Task: estimate the TPSS result for L10 IrTi (uniaxial [001] strain of -2.4%) (remark: doubtful).
Answer: strain energy E<sub>s</sub> 6.563 meV atom⁻¹

Task: estimate the PBEsol result for RbGeCl3 [Cmcm].
Answer: ΔH<sub>f</sub> -1.3 eV per atom

Task: estimate the PET-MAD-S 1.6 (machine-learned potential) result for orthorhombic Al<sub>4</sub>CuIrBa<sub>2</sub> [Amm2, no. 38].
Answer: ΔH<sub>f</sub> -0.5 eV per atom

Task: estimate the evGW@r2SCAN result for monoclinic Cd<sub>2</sub>Pb<sub>3</sub>S<sub>2</sub>Te<sub>3</sub> [Cm, no. 8].
Answer: calculated bandgap 0.6 eV